- hexagonal NiSb(10-10)/hexagonal Co(10-10) interface: r²SCAN+rVV10 ideal work of separation 2.76 J m-2, minimum atom–atom distance between film and substrate 2.54 Å, Φ(NiSb) − Φ(Co) -0.110 eV
- P63/mmc PtSn(10-10) on P-31m Ta2N(10-10): r²SCAN+rVV10 ideal work of separation 2.71 J m-2, minimum atom–atom distance between film and substrate 2.49 Å, Φ(PtSn) − Φ(Ta<sub>2</sub>N) 0.303 eV
- Fm-3m YP(100) on Im-3m W(100): r²SCAN+rVV10 ideal work of separation 2.85 J m-2, minimum atom–atom distance between film and substrate 2.45 Å, Φ(YP) − Φ(W) -0.449 eV
- rhombohedral LaAlO<sub>3</sub>(10-14)/cubic AlP(110) interface: r²SCAN+rVV10 ideal work of separation 2.08 J m-2, minimum atom–atom distance between film and substrate 1.79 Å, interface dipole potential -2.10 eV